K2NaScF6 (space group I4/m), (100) surface, 11.9 Å film
functional: PET-OMat-S (machine-learned potential)
specific surface energy: 0.53 J m-2

Fe2MnSnN (space group P4/mmm), iron-site copper (Cu_Fe), 1 in every 12 substituted
functional: r2SCAN meta-GGA
mean density of states in a window of roughly ±0.4 eV centred on EF: 0.618 states/eV per atom
DOS spin polarization near EF: -52.62 %
total spin moment per cell: 45.8 Bohr magnetons
largest local magnetic moment (spin contribution): 3.221 Bohr magnetons

CsKZn2As2 (11-20) surface (space group P-3m1), film thickness 4.2 Å
functional: HSE06 hybrid DFT
CBM depth below vacuum: 1.43 eV

Ta3Mo (space group Immm), (010) surface, 4.6 Å film
functional: r2SCAN meta-GGA
theoretical band gap: 0.00 eV

MgAgInSe3 (010) surface (space group Cm), film thickness 8.5 Å
functional: HSE12s
theoretical band gap: 2.47 eV

C-type Gd2O3, gadolinium-site molybdenum (Mo_Gd) (site 2 of 2), 1 in every 16 substituted
functional: HISS
theoretical HOMO-LUMO gap: 3.146 eV
total spin moment per cell: 108 Bohr magnetons
largest local magnetic moment (spin contribution): 6.926 Bohr magnetons

ordered Sn0.5Ge0.5Se (space group P21/c), two-dimensional (2D) nanosheet, N = 2 layers
functional: rVV10
remark: doubtful
electron band mass: 0.22 m_0

Pt8PdAl2 (space group C2/m)
functional: HISS
mean density of states in a window of roughly ±0.4 eV centred on EF: 0.467 states/eV per atom

Y6SiS5 (space group C2/m)
functional: r2SCAN meta-GGA
mean density of states in a window of roughly ±0.4 eV centred on EF: 0.367 states/eV per atom

SnZrBr6 (space group C2/m)
functional: r2SCAN+D3(BJ)
a: 6.970 Å
unit cell dimension b: 11.52 Å
lattice constant c: 6.887 Å

V8W (101) surface (space group I4/mmm), film thickness 11.3 Å
functional: HSE06 hybrid DFT
mean density of states in a window of roughly ±0.2 eV centred on EF: 0.858 states/eV per atom

Sr3Zn3Al (space group P-1), neutral Sr vacancy (15-fold site), 28-atom cell, from the pure elements
functional: HSE06 hybrid DFT
remark: doubtful: it includes the strain energy of another functional's geometry
formation enthalpy: 2.03 eV

Cu3SbSe4 (space group Pmn21), selenium-site tellurium (Te_Se) (site 1 of 3), 1 in every 16 substituted
functional: DFT-LDA
mean density of states in a window of roughly ±0.4 eV centred on EF: 0.406 states/eV per atom

NbCoSi (space group P4/nmm), silicon-site indium (In_Si), 1 in every 8 substituted
functional: HSE06 hybrid DFT
remark: doubtful: it includes the strain energy of another functional's geometry
substitution energy E_sub: 3.60 eV

MgSnSi2O6 (space group R3), two-dimensional (2D) nanosheet, N = 3 layers
functional: rev-vdW-DF2
energy of cleavage: 0.25 J m-2

Ga2Al2P3Sb (space group P3m1), neutral antimony vacancy (V_Sb), simulation box of 32 atoms
functional: r2SCAN meta-GGA
average nearest-neighbor outward relaxation at the defect site: -0.166 Å
max. displacement of host atoms: 0.597 Å

ScHfSn (space group P4/nmm)
functional: r2SCAN+SOC
remark: doubtful: it includes the strain energy of another functional's geometry
formation energy per atom: -0.57 eV/atom

FeCoPd2Ni5 (space group Cm)
functional: PET-OMat-S (machine-learned potential)
G_VRH: 77.91 GPa
Young's modulus (Voigt–Reuss–Hill average): 203.0 GPa
Γ-point frequency of the computational cell's topmost phonon branch: 256.3 cm-1
ΔH_mix relative to Co2Pd2Ni5 (C2/m) and Fe2Pd2Ni5 (C2/m): -2.910 meV/atom
ν (Hill average): 0.303
polycrystalline longitudinal sound velocity: 5.369 km s⁻¹

TaAl6, film with its surfaces parallel to the (101) planes, film thickness ~8 Å, {771}-oriented with respect to the parent cubic axes, In in place of the outermost Al
functional: DFT (PBEsol)
work function: 4.26 eV

Sr2Ca3LaTe6 (space group C2/m), neutral tellurium vacancy (V_Te) (next to 3 Ca and 3 Sr), simulation box of 36 atoms
functional: HSE06 hybrid DFT
mean density of states in a window of roughly ±0.4 eV centred on EF: 0.240 states/eV per atom

ScNiGa4 (space group P21/m), In substituting for Ga (2-fold site), 1 in 16
functional: HSE06 hybrid DFT
mean density of states in a window of roughly ±0.4 eV centred on EF: 0.231 states/eV per atom

SrAg2Te2 (001) surface (space group C2/c), film thickness 13.5 Å
functional: HSE06 hybrid DFT
specific surface energy: 0.12 J m-2

La2W2O9 (space group P-1), tungsten-site selenium (Se_W) (5-fold site), 1 in every 4 substituted
functional: DFT-LDA
remark: doubtful: it includes the strain energy of another functional's geometry
substitution energy E_sub: 6.12 eV

BaYIn2 (space group P4/mmm), barium-site strontium (Sr_Ba), 1 in every 8 substituted
functional: r2SCAN meta-GGA
mean density of states in a window of roughly ±0.4 eV centred on EF: 0.601 states/eV per atom

ordered Si0.5Ge0.25Sn0.25 (space group R-3m)
functional: HISS
mean density of states in a window of roughly ±0.4 eV centred on EF: 0.011 states/eV per atom

NbRhNi2 (001) surface (space group Pmmn), film thickness 13.8 Å
functional: DFT (PBEsol)
mean density of states in a window of roughly ±0.2 eV centred on EF: 0.678 states/eV per atom

La2LuScO6 (11-20) surface (space group P3m1), film thickness 3.7 Å
functional: HSE06 hybrid DFT
mean distance to the closest neighbouring atom: 2.154 Å
film thickness measured between the outermost atomic centers: 2.868 Å
minimum interatomic distance: 2.087 Å

Mg3Cd3S2Se4 (space group P3m1), sulfur-site bromine (Br_S) (next to 4 Mg), 1 in every 8 substituted
functional: r2SCAN meta-GGA
remark: doubtful
substitution energy E_sub: 1.69 eV

TiPt8 (space group I4/mmm), platinum-site germanium (Ge_Pt) (next to 11 Pt and 1 Ti), doped with 6.25% germanium
functional: rev-vdW-DF2
mean density of states in a window of roughly ±0.4 eV centred on EF: 0.707 states/eV per atom

Li9SbAs2 (space group Immm)
functional: r2SCAN meta-GGA
hole conductivity effective mass (directional harmonic mean): 0.345 m_0
Γ-point frequency of the computational cell's topmost phonon branch: 462.0 cm-1
ΔH_mix relative to Li3Sb (Fm-3m) and Li3As (Fm-3m): 8.966 meV/atom

ordered Sr4.5Ca0.5Si3 (space group C2/m)
functional: r2SCAN+SOC
mean density of states in a window of roughly ±0.4 eV centred on EF: 0.471 states/eV per atom

MgNiF5 (space group C2/c), neutral magnesium on the nickel site (Mg_Ni), simulation box of 28 atoms
functional: HSE06 hybrid DFT
remark: not the ground state
theoretical HOMO-LUMO gap: 0.372 eV
total spin moment per cell: 2 Bohr magnetons
largest local magnetic moment (spin contribution): 0.729 Bohr magnetons